Calculated properties

r²SCAN+rVV10 and PBEsol+U run on Zn₂MnTe₃ in Cc finished: optical permittivity ε_opt = 8.20, ε_ionic = 2.37, optical index n = 2.86, birefringence δ = 0.012, reflectance in the transparent region below the gap = 0.233, electronic polarizability αe = 29.4 Å³ per formula unit
DFT (r2SCAN) run on zinc-blende CuBr finished: Cu RMS displacement per axis at 0 K = 0.064 Å, Br RMS displacement per axis at 0 K = 0.050 Å
DFT (r2SCAN) run on CsSc₅S₈ in C2/m, T/K = 600 finished: median group velocity of heat-carrying phonons along the direction of lowest thermal conductivity = 1.7 km/s, median lifetime of heat-carrying phonons along the direction of lowest thermal conductivity = 7.4 ps
DFT (r2SCAN) run on BaSF₆ in C2 finished: powder SHG coefficient = 2.29 pm/V, largest nonlinear optical coefficient d with fundamental and second harmonic polarised in the same direction = 4.05 pm/V, nonlinear optical Miller delta δM = 0.790 pm/V